Simulation summary

With r2SCAN+U, we obtain for FeIn3O6 (space group Ia-3) a density of 6.62 g/cm³ and an energy above competing phases of 38 meV/atom.

With PBEsol, we obtain for the (1 1 0) facet of Ge3In3Li2 (space group Imm2) a surface energy of 0.67 J/m2.